{"formula": "In-Ga-Zn oxide (amorphous, 2:1:3 metal atomic ratio)", "case": "O atom (bonded to 3 In and 1 Ga; 3.42 Å from the defect) at an O vacancy (charge +2; the missing O was bonded to 2 In and 1 Zn; nearest metals Zn at 2.4 Å, Zn at 2.6 Å, In at 2.7 Å, In at 3.0 Å and In at 3.1 Å)", "xc": "LAK on r2SCAN geometries", "remark": "such values missed their lab check; a learned potential made the glass", "¹⁷O NMR quadrupolar coupling parameter C_Q [MHz]": -3.48}
{"formula": "a single Ti adatom at a close-packed step of Rh(100)", "xc": "transition-state theory on r2SCAN+rVV10 with PBEsol's prefactor", "remark": "this method missed its lab check on barriers; the program warned about an electronic state; the slab's magnetism may be an artefact", "interlayer mass-transport rate per path, hopping mechanism, downward, at 25 °C [s⁻¹]": 8.8e-11, "interlayer mass-transport rate per path, hopping mechanism, downward, at 100 °C [s⁻¹]": 2.8e-06, "interlayer mass-transport rate per path, hopping mechanism, downward, at 250 °C [s⁻¹]": 0.39, "interlayer mass-transport rate per path, hopping mechanism, downward, at 400 °C [s⁻¹]": 270}
{"formula": "a-SiO2/a-InGaZnO4 stack", "case": "Ga atom (bonded to 4 O at 1.81 to 1.89 Å; 1.8 Å from the defect's centre; 4.4 Å into the amorphous InGaZnO4 from the interface) at a Ga vacancy with added 3 H (charge 0; 3.0 Å into the amorphous InGaZnO4 from the interface) in a stack", "xc": "HSE06 ΔSCF", "remark": "atoms' shifts narrowly missed their lab check; one small model of the interface; includes a wider rearrangement of the stack; an unsure alignment; atoms move off their sites", "EB − ⟨EB⟩ for Ga 2p (average taken inside the amorphous InGaZnO4 without the defect) [eV]": 0.40}
{"formula": "In-Ga-Zn oxide (amorphous, 3:1:2 metal atomic ratio)", "case": "O atom (bonded to 3 In and 1 Zn; 3.96 Å from the defect) at interstitial H (charge +1; as a hydroxyl; nearest metals Zn at 2.4 Å, In at 2.5 Å, Zn at 2.7 Å, In at 2.8 Å and Ga at 2.8 Å)", "xc": "HSE06 on r2SCAN geometries", "remark": "such values missed their lab check; a learned potential made the glass", "¹⁷O NMR quadrupolar coupling parameter C_Q [MHz]": 2.32}
{"formula": "reaction Ru(Me-amd)2(CO)2* → Ru(Me-amd)(CO)2* + Me-amd* on Ru(0001) precovered with 3.8 NH per nm²", "case": "1.59 nm² cell, Me-amd: N,N'-dimethylacetamidinate", "xc": "harmonic transition-state theory on optB88-vdW//rev-vdW-DF2", "remark": "the same calculation in rev-vdW-DF2 missed its lab check on clean surfaces' barriers; the barrier may be far too high, as the path may not begin at the reactant's lowest pose; DFT didn't follow the whole path; may be too fast, as any rise to the separated fragments isn't counted", "log10(k1/s⁻¹), forward step, T = 200 °C": 9.6, "log10(k1/s⁻¹), forward step, T = 300 °C": 10.4, "log10(k1/s⁻¹), forward step, T = 400 °C": 11.0, "log10 γ (reaction probability per gas-phase collision with the surface, no blocking by the layer, 300 °C)": 0.0}
{"formula": "hexagonal La2O3", "case": "Si-Si pair (Si_La–Si_La), charge 0, C1 but nearly Cs symmetry, local vibrational mode: the highest of 6, mainly a stretch of O-Si", "xc": "RPBE at r2SCAN's lattice", "remark": "its lab check passed, but had no case like this", "harm. freq. [1/cm]": 836}
{"formula": "polar orthorhombic (Pca21) HfO2 with Sr on 6.25% of the cation sites and compensating vacancies on 3.12% of the O sites", "case": "Hf30Sr2O62 SQS supercell, one configuration, matched to the polar phase's (111) plane at 0% biaxial strain, own lowest-energy orientation", "xc": "GGA-PBEsol", "remark": "not checked against measurements", "energy referenced to the polar Pca21 film [meV per formula unit]": 0.0}
{"formula": "amorphous In-Zn oxide (In:Zn = 2:1)", "case": "O atom (bonded to 4 In; to 3 In without the defect; 2.58 Å from the defect) at an O vacancy holding two H (charge 0; as two H on metals; the missing O was bonded to 3 In and 1 Zn; nearest metals In at 2.0 Å, In at 2.1 Å, In at 2.4 Å, Zn at 2.7 Å and In at 3.3 Å)", "xc": "r²SCAN", "remark": "such values missed their lab check; a learned potential made the glass", "¹⁷O NMR quadrupolar coupling parameter C_Q [MHz]": 2.51, "quadrupolar asymmetry parameter ηQ": 0.32}
{"formula": "zinc-blende ZnSe", "case": "vacancy-vacancy pair (V_Zn–V_Zn), lowest-energy configuration for each charge state", "xc": "HSE", "remark": "the pair may not be bound; not checked against measurements", "hydrostatic strain-induced shift in formation energy for charge state q = -3 at ΔV/V = -1.5%, with EF at the valence band maximum [meV]": -127, "hydrostatic strain-induced shift in formation energy for charge state q = -3 at ΔV/V = +1.5%, with EF at the valence band maximum [meV]": 94, "ΔEf at -2% biaxial strain in the (001) plane, lowest-energy defect orientation, q = -3, EF = E_VBM [meV]": -377, "ΔEf at +2% biaxial strain in the (001) plane, lowest-energy defect orientation, q = -3, EF = E_VBM [meV]": -224, "ΔE_form (-1% strain, uniaxial stress ∥ [110], q = -3, EF at VBM, most stable orientation) [meV]": -195, "ΔE_form (+1% strain, uniaxial stress ∥ [110], q = -3, EF at VBM, most stable orientation) [meV]": -62}
{"formula": "bare GaAs(110) surface", "case": "surface Ga atom (bonded to 3 As, and to N of the adsorbate; 0.2 Å below the adsorbate-free surface's top heavy atom) beside intact adsorbed SiH(NMe2)3, adsorption density 0.74 nm⁻²", "xc": "HSE06 ΔSCF on r2SCAN+rVV10 geometries", "remark": "its lab check passed, but had no case like this", "Ga 2p3/2 BE shift from the substrate signal [eV]": 0.09}
{"formula": "bare Pt(111)", "case": "C atom (in C2H5Ga; bonded to 2 H, C and Ga) of reacted GaEt3 (split into C2H5Ga (on Pt) and 2 × C2H5 (on Pt)), coverage 0.94 per nm²", "xc": "r2SCAN ΔSCF on r2SCAN+rVV10 geometries", "remark": "not checked against measurements; other products may be lower", "core-level C 1s binding-energy shift (relative to C bonded to 2 H, C and Ga in gaseous GaEt3, after adding the adsorbate-free surface's work function) [eV]": -0.01, "initial-state part of the C 1s shift (relative to C bonded to 2 H, C and Ga in gaseous GaEt3, after adding the adsorbate-free surface's work function) [eV]": 2.04, "final-state (screening) part of the C 1s shift (relative to C bonded to 2 H, C and Ga in gaseous GaEt3, after adding the adsorbate-free surface's work function) [eV]": -2.05}
{"formula": "In-Ga-Zn oxide (amorphous, 1:3:6 metal atomic ratio)", "case": "O atom (bonded to 1 In, 1 Ga and 2 Zn at 1.91 to 2.24 Å), undefected host, quenched structure no. 5", "xc": "r2SCAN with semicore states", "remark": "such values missed their lab check; a learned potential made the glass", "¹⁷O NMR quadrupolar coupling parameter C_Q [MHz]": -4.01}
{"formula": "In-Ga-Zn oxide (amorphous, 1:4:1 metal atomic ratio)", "case": "Ga atom (bonded to 4 O; to 5 O without the defect; 3.21 Å from the defect) at an O vacancy (charge 0; the missing O was bonded to 1 In, 1 Ga and 1 Zn; nearest metals In at 2.3 Å, Zn at 2.3 Å, Ga at 2.6 Å, Ga at 2.6 Å and Zn at 3.2 Å)", "xc": "r²SCAN", "remark": "not checked against measurements; a learned potential made the glass; it may ionize in a larger cell; includes a lasting rearrangement of the glass; with the core hole its sign may differ", "initial-state chemical shift of the Ga 1s binding energy from its mean in the defect-free film [eV]": 0.07, "initial-state gallium 1s core-electron binding energy minus that of the same atom without the defect [eV]": 0.15}
{"formula": "silicon at the coincidence-lattice interface between Ir(111) and the N-terminated (000-1) face of wurtzite-structure AlN", "case": "preferred site, area per solute 0.77 nm², surface cell ratio 4:3, relative rotation 30°, residual AlN strain 1% / 1%", "xc": "r²SCAN", "remark": "an idealized interface, with no sites tried inside the AlN", "shortest Si–N interatomic distance involving the solute [Å]": 1.83, "shortest Si–Ir interatomic distance involving the solute [Å]": 2.41, "q_Bader of the Si solute [e]": 1.50, "V_Voronoi of the Si solute [Å³]": 15.1}
{"formula": "In-Ga-Zn oxide (amorphous, 5:1:3 metal atomic ratio)", "case": "nearest metal to an H on metal at an O vacancy holding two H (charge 0)", "xc": "HSE06 on r2SCAN geometries", "remark": "such values missed their lab check, which had only other elements; a learned potential made the glass; some sites include a lasting rearrangement of the glass", "average absolute ¹¹⁵In quadrupole coupling constant C_Q over 8 sites occupied by In [MHz]": 272, "smallest ¹¹⁵In NMR quadrupolar coupling magnitude C_Q among 8 sites where the atom in question is indium [MHz]": 165, "max. absolute ¹¹⁵In QCC (C_Q, 8 In sites) [MHz]": 462, "1σ scatter of absolute ¹¹⁵In C_Q values over 8 sites occupied by In [MHz]": 105, "¹¹⁵In NQCC magnitude abs(C_Q), averaged over the 4 sites where it is bonded to 4 O and 1 H [MHz]": 215, "¹¹⁵In NQCC magnitude abs(C_Q), averaged over the 3 sites where it is bonded to 5 O and 1 H [MHz]": 285}
{"formula": "C", "sg": "Fd-3m", "case": "Al on C's site next to Al on C's site, charge +1, spin 1/2, about Cs symmetry, nucleus: C with 3 C at 1.50 to 1.53 Å and 1 Al at 1.86 Å, 2.8 Å from the atom with the most spin, mean of 2 alike", "xc": "r2SCAN on HSE06 geometries", "spin density integrated over the atom's Voronoi cell [electrons]": 0.064}
{"formula": "h-BN", "sg": "P6_3/mmc, hexagonal", "case": "vacancy-B pair (V_N–B_N), at the measured lattice, charge 0, spin 1/2, about Cs symmetry, nucleus: B with 3 B at 1.58 to 1.63 Å, part of the defect and with the most spin", "xc": "DD-PBE0 on HSE06 geometries", "a_iso(¹¹B) [MHz]": 0.85, "¹¹B anisotropic hyperfine constant b (A∥ = a + 2b) [MHz]": 21.3, "CQ(¹¹B) [MHz]": 4.59, "spin density integrated over the atom's Voronoi cell [electrons]": 0.389}
{"formula": "a-InGaZnO4 obtained at a quenching rate of 270 K ps⁻¹", "case": "O atom (of a hydroxyl; neighbours Ga at 1.89 Å (which has 5 O), In at 2.27 Å (6 O), Ga at 2.31 Å (5 O); H at 1.002 Å; 1.0 Å from the defect) at interstitial H (charge +1; as a hydroxyl; nearest metals Ga at 2.5 Å, Ga at 2.6 Å, Ga at 2.7 Å, In at 2.8 Å and Zn at 2.8 Å)", "xc": "r2SCAN with half a core hole", "remark": "such values missed their lab check; a learned potential made the glass", "O K-edge onset energy relative to that of the same atom in the defect-free cell [eV]": 1.65, "O K-edge XAS centroid shift vs. the same atom in the defect-free structure [eV]": 1.15}
{"formula": "monoclinic HfO2", "sg": "P21/c", "case": "Ca on Hf's site next to a vacancy of O, charge +1, spin 1/2, on the O site with 3 Hf at a mean 2.08 Å, about C1 symmetry, nucleus: O with 3 Hf at 2.04 to 2.19 Å, 2.54 Å from the atom with the most spin", "xc": "HSE", "remark": "this charge is never the stable one", "integrated p spin density inside the atomic PAW sphere [electrons]": 0.082}
{"formula": "Al(iPr-amd)Cl2 adsorbed on Al-terminated Ni2Al3(10-11)", "case": "iPr-amd: N,N'-diisopropylacetamidinate", "xc": "r2SCAN+rVV10//rev-vdW-DF2", "remark": "the same calculation in rev-vdW-DF2 missed its lab check on binding energies; some starts fell apart, so it may be short-lived", "G_ads (harmonic), 10 Pa, 200 °C [eV]": -0.17, "G_ads (harmonic), 10 Pa, 300 °C [eV]": 0.17, "G_ads (harmonic), 10 Pa, 400 °C [eV]": 0.52}
{"formula": "boron incorporated substitutionally at one lattice site 4.0 Å into ferromagnetic nickel from its (111) surface", "xc": "BEEF-vdW on rescaled rev-vdW-DF2 geometries", "remark": "the same calculation in rev-vdW-DF2 missed its lab check on pure metals", "substitution energy ΔE_sub (B source: BH3 gas minus 3/2 H2, Ni sink: bulk ferromagnetic Ni) [eV]": -0.06}
{"formula": "HF-modified α-MoO3(010) (5.4 molecules/nm² adsorbed on the bare surface)", "case": "removal of one surface atom as H2O(g), surface area of 1.29 nm² per cell", "xc": "HSE06//r2SCAN+rVV10", "remark": "not checked against measurements; a rebuilt layer, which a real surface needn't reach; an upper bound; the slab may be too thin", "lowest-energy removal cost among the sites examined, any ligands taken off the surface [eV]": 0.73}
{"formula": "Si2N2O in non-crystalline form", "case": "reaction Si-N + H2S → Si-SH + H-N of one molecule with one Si-N bond, single representative site, d(Si–N) = 1.75 Å, attacked Si coordination: 1 O + 3 N, leaving N coordination: 3 Si, ∠Si–N–Si = 87° and 134° to the breaking bond", "xc": "rev-vdW-DF2 on r2SCAN+rVV10 geometries", "remark": "barely checked against measurements; a learned potential made the glass; probably about 0.2 eV too low, to judge by coupled cluster on molecules; the attacked bond doesn't fully break", "transition-state energy relative to the gas-phase molecule and pristine glass [eV]": 3.59, "ΔE‡ relative to the molecule's lowest minimum beside the bond [eV]": 3.50}
{"formula": "α-quartz SiO2", "sg": "P3_221, trigonal", "case": "Li-C pair (Li_i–C_O), overall spin moment 1 μB when the defect charge is 0, 0 μB when it is -1", "xc": "HSE06 + one-dimensional multiphonon theory", "remark": "such values missed their lab check badly, and real capture can be far faster", "direct MPE electron capture cross section at 300 K (initial charge 0) [cm²]": 4.6e-24, "direct MPE electron capture cross section at 150 K (initial charge 0) [cm²]": 1.3e-24, "direct MPE electron capture cross section at 450 K (initial charge 0) [cm²]": 2.8e-23, "electron trapping coefficient at 300 K via direct multiphonon emission, trap charge state 0 prior to capture [cm³/s]": 7.7e-17, "Eσ for electron capture near 300 K, initial charge state q = 0 [eV]": 0.09}
{"formula": "hexagonal V2AlC", "sg": "P6_3/mmc, hexagonal", "case": "Os dopant on an Al site", "xc": "r²SCAN", "local magnetic moment on Os [Bohr magnetons]": 0, "relaxation volume ΔV_rel [Å³]": -0.1, "minimum Os-V distance [Å]": 2.72, "minimum Os-Al distance [Å]": 2.80}
{"formula": "bcc Mo symmetric tilt Σ9 (221)/[1-10] GB with Ni solute", "case": "solute concentration at the boundary of 1 atom/0.89 nm²", "xc": "r²SCAN", "remark": "only its sign was checked against measurements", "Rice-Wang change in cleavage work per impurity atom (negative when embrittling), impurity at its minimum-energy site on either cleaved surface [eV]": 0.55, "areal change in separation energy caused by the solute, for the most favorable site on either fracture surface [J m-2]": 0.10}
{"formula": "H-terminated Si(110) (one H per surface Si atom)", "case": "etch step (*Si)(*SiH)2Si(OCH3) + HF(g) → (*Si)(*SiH)SiF(OCH3) + *SiH2 (HF breaking the Si-Si chain bond), simulation cell of 1.25 nm²", "xc": "rev-vdW-DF2//r2SCAN+rVV10", "remark": "r2SCAN+rVV10 missed its lab check on barriers", "activation barrier relative to the adsorbed reactants [eV]": 1.70, "relative TS energy (separated reactants = 0) [eV]": 1.38, "Ea,rev [eV]": 1.53}
{"formula": "ordered Hf0.5Zr0.5O2", "sg": "Pc, monoclinic", "case": "W-Sr pair (W_Hf–Sr_Hf), polar orthorhombic phase, Hf and Zr in alternate (001) planes, charge +1, spin 1/2, about C1 symmetry, nucleus: W with 7 O at 1.77 to 2.30 Å, part of the defect, 3.77 Å from the atom with the most spin", "xc": "DD-PBE0 on HSE06 geometries", "remark": "transition-metal guests' couplings missed their lab check; this charge is never the stable one; the PAW potential made test molecules' isotropic parts too large; the isotropic part lacks core polarization", "isotropic component of the ¹⁸³W hyperfine interaction [MHz]": -0.09}
{"formula": "In-Ga-O in the amorphous phase (In:Ga at. ratio 3:1)", "case": "In atom (bonded to 5 O; 3.56 Å from the defect) at an O vacancy holding one H (charge +1; as H on metal; the missing O was bonded to 4 In; nearest metals In at 2.2 Å, In at 2.3 Å, In at 2.3 Å, In at 2.4 Å and In at 3.6 Å)", "xc": "LAK on r2SCAN geometries", "remark": "such values missed their lab check, which had only other elements; a learned potential made the glass", "QCC C_Q for In-115 [MHz]": -388}
{"formula": "bare GaN(10-10) surface", "case": "ordered monolayer of the carboxylic acid C11H5F17O2 (R-COOH → RCOO* + H*, R = 1H,1H,2H,2H-perfluorodecyl, H* on a surface anion), areal density 2.43 nm⁻², 2-molecule supercell", "xc": "r2SCAN+rVV10 on rev-vdW-DF2 geometries", "remark": "this kind of calculation missed its lab check; such changes were mostly too negative", "surface-dipole contribution to the work function change on coating (vacuum-level step, no band bending) [eV]": -0.04}
{"formula": "4H-SiC", "sg": "P6_3mc, hexagonal", "case": "F-P pair (F_i–P_Si), 4H polytype, charge +1, spin 1/2, on the quasi-cubic site of Si, about C1 symmetry, nucleus: C with 1 P at 1.77 Å, 2 Si at 1.83 to 1.90 Å and 1 F at 2.02 Å, with the most spin", "xc": "HSE", "remark": "this charge is never the stable one", "isotropic HFCC for ¹³C [MHz]": 84.6, "¹³C anisotropic hyperfine parameter b (A∥ = a + 2b) [MHz]": 66.7, "spin density integrated over the atom's Voronoi cell [electrons]": 0.680, "integrated s spin density inside the atomic PAW sphere [electrons]": 0.025, "integrated p spin density inside the atomic PAW sphere [electrons]": 0.371}
{"formula": "cubic Y2O3", "sg": "Ia-3", "case": "Si on Y's site next to interstitial H, charge 0, C3 symmetry, local vibrational mode: the highest of 4, mainly a stretch of Si-H", "xc": "r²SCAN", "remark": "the structure may be metastable in r2SCAN", "fraction of the mode's kinetic energy localized on the defect's H atom": 0.97, "fraction of the mode's kinetic energy localized on the defect's Si atom": 0.03, "angle between ⟨111⟩ and the displacement of the defect H atom [degrees]": 0}